Calculated properties

optB88-vdW run on Sn2MgCa (P4/mmm) finished: DOS within ~0.2 eV of E_F = 0.423 states/eV per atom
DFT (PBEsol) run on MnCu3KS4 (P-43m), +0.75% biaxial strain parallel to (001) finished: average volume per atom = 20.5 Å³/atom